formula  method  remark  refractive index n at λ = 1550 nm
glassy Ge11Si5Te84  r2SCAN with HSE06's shift  a learned potential made the glass  4.190